First-principles data

Within BEEF-vdW, dicalcium diphosphate (space group C2/m) is found to have a K0 of 86 GPa. Within HSE, Ga2 Ta1 V1 (space group Amm2) (-0.8% biaxial strain in the (001) plane) is found to have a DOS within ~0.2 eV of EF of 0.214 states/eV per atom, a mean Fermi velocity ⟨vF⟩ of 4.293 10⁵ m/s, a strain energy of 1.668 meV/atom and an average in-plane normal stress (+ tensile, − compressive) of -2.186 GPa. Fe2 Ni1 Sn1 (space group F-43m) was studied in PET-OMat-S (machine-learned potential), where its mean atomic volume equals 13.6 Å^3/atom. Within HISS, Nb5 Ti1 (space group P-6m2) is found to have a K0 of 166 GPa. Within GGA-PBEsol, Al3 As3 In2 P2 (space group R3m) (remark: doubtful) is found to have an average electronic part of the relative permittivity of 10.22 and a n∞ (orientational average) of 3.197. Hg5 Mg3 S5 Te3 (space group P3m1) was studied in GGA-PBEsol (remark: without LO-TO splitting), where its highest Γ-point phonon frequency equals 353 cm^-1. Nb1 Pt3 (space group Pm-3m) (+1% biaxial strain in the (001) plane) was studied in BEEF-vdW, where its DOS within ~0.2 eV of EF equals 1.462 states/eV per atom, its mean Fermi velocity ⟨vF⟩ equals 2.211 10⁵ m/s, its strain energy equals 2.682 meV/atom and its average in-plane normal stress (+ tensile, − compressive) equals 2.624 GPa. Al2 As1 Sb1 (space group I-42d) (-1.2% biaxial strain in the (001) plane) was studied in r²SCAN, where its strain component in the direction normal to (001) equals 1.137 %.